Within PBE, Ni ((001) plane strained biaxially by +1.5%) is found to have a theoretical band gap of 0.00 eV. In experiments on unstrained Ni (Fm-3m), the band gap is 0 eV (a metal, no gap).

Within r²SCAN, hexagonal CaGa2 intermetallic in P63/mmc ((0001) plane strained biaxially by +1%) is found to have a frequency of the lowest Γ-point optical mode (negative values denote imaginary frequencies) of 110.0 1/cm.

tetragonal TaRu2Al intermetallic in P4/mmm was studied in PBE, where its DOS near E_F (about ±0.2 eV) equals 0.238 states/eV per atom and its ⟨v_F⟩ equals 4.499 10⁵ m/s.

monoclinic ordered AlP0.2As0.8 in Cm (in the unit cell of Ga5PAs4) was studied in r²SCAN+D4, where its hole effective mass (harmonic mean over directions) equals 0.292 mₑ.

Within PET-OMat-S (machine-learned potential), trigonal VWSb2 (vanadium tungsten antimonide) in P-3m1 is found to have a volume per atom of 21.5 Å³ per atom.

orthorhombic ordered Sn0.125Si0.875 in Amm2 was studied in GFN1-xTB (tight binding), where its volume per atom equals 23.0 Å³ per atom.

ScInN2 in R-3m was studied in SCAN, where its volume per atom equals 12.0 Å³ per atom.

trigonal ordered W0.5Mo0.5N in P3m1 (shear strain of +5.4% between the [11-20] and [1-100] directions) was studied in revTPSS, where its DOS near E_F (about ±0.2 eV) equals 0.353 states/eV per atom.

Within PBEsol, rhombohedral InAlO3 (indium aluminum oxide) in R3c is found to have a C13 of 92.41 GPa, a C33 of 251.0 GPa and a C44 of 93.67 GPa.

monoclinic Ba4InNbO8 (barium indium niobium oxide) in C2/m was studied in MACE-MPA-0 (machine-learned potential), where its Voigt–Reuss–Hill shear modulus equals 47.28 GPa, its Young's modulus E in the Hill approximation equals 121.9 GPa, its Voigt-Reuss-Hill Poisson ratio ν_VRH equals 0.289, its longitudinal sound velocity v_l (polycrystalline) equals 5.120 km s⁻¹, its transverse wave speed c_T in a polycrystalline solid equals 2.790 km s⁻¹ and its Debye characteristic temperature from elastic data equals 358.4 K.

Within HSE06@PBE, orthorhombic GeSi5 in Imm2 (shear strain of +2.4% between the [100] and [001] directions) is found to have a theoretical band gap of 0.97 eV.

Within PET-MAD-S 1.6 (machine-learned potential), orthorhombic Rb2NiTe2 (rubidium nickel telluride) in Immm (shear strain of +4.5% between the [100] and [010] directions) is found to have an E_strain of 3.839 meV per atom and a shearing stress of 0.809 GPa.